Computed values

Q: What does LC-ωPBE-D3(BJ)/SMD//B3LYP-D4 give for the Si(NH2)3-NH2 + 2 HF reaction in water (Si–N cleavage, silicon nitride cluster model) (1 M pre-complexed etchant, +3 explicit H2O, associative route) (remark: this method missed its lab check)?
A: The Gibbs energy of the reactant complex relative to the separated reactants (25 °C) is -21.1 kJ/mol, the Gibbs energy of the first transition state relative to the separated reactants (Si-F forms, 25 °C) is -1.8 kJ/mol, the Gibbs energy of the first intermediate relative to the separated reactants (adduct, 25 °C) is -52.4 kJ/mol, the Gibbs energy of the second transition state relative to the separated reactants (2 H transfers, 25 °C) is -51.7 kJ/mol, the Gibbs energy of the second intermediate relative to the separated reactants (adduct, 25 °C) is -92.8 kJ/mol and the Gibbs energy of the third transition state relative to the separated reactants (Si-N breaks, 25 °C) is -46.2 kJ/mol.